| compound | symmetry | case | functional | remark | electron effective mass m* [m_e] |
|---|---|---|---|---|---|
| C10H22MnN4O16P4 | P-1 | - | rVV10 | doubtful | 7.12 |
| Bi$_{2}$Au$_{3}$La$_{3}$AsH$_{3}$ | R3 | - | r²SCAN | doubtful | 0.94 |
| Ga$_{2}$AlN$_{3}$ | P$\bar{3}$m1 | - | rev-vdW-DF2 | - | 0.21 |
| Ti$_{4}$SrBa$_{5}$O$_{14}$ | Amm2 | - | r²SCAN | - | 0.68 |
| NaNbO2 | P-6m2 | - | LAK | - | 1.08 |
| HfSn3S7Se | R3m | -0.8% biaxial strain in the (0001) plane | r²SCAN | - | 0.41 |
| BaGe$_{3}$Te$_{4}$ | Pm | +1.5% biaxial strain parallel to (100) | GLLB-SC | - | 0.34 |
| GeAsSe | Pnna | +2.25% biaxial strain parallel to (001) | r2SCAN+D3(BJ) | - | 0.36 |
| InAsS$_{3}$Se | P1 | - | LDA | - | 0.89 |
| ZnAg$_{2}$SiTe$_{4}$ | I$\bar{4}$ | - | optB88-vdW+U | - | 0.06 |
| CClN | I4mm | at 3 gigapascals | r²SCAN | - | 1.11 |
| ZnLiNaO$_{2}$ | P3m1 | uniaxial strain ∥ [0001]: -3.6% | r²SCAN | - | 0.31 |
| SnPt2Se6 | C2/m | +1% uniaxial strain along [010] | LDA | - | 0.38 |
| GeH3Cl | Cmc21 | at 1 GPa | HSE06+D3 | - | 0.53 |
| C4S6 | P21/c | - | rVV10 | doubtful | 1.67 |
| Ba2MgAs2 | Ibam | - | GGA-PBEsol | - | 0.28 |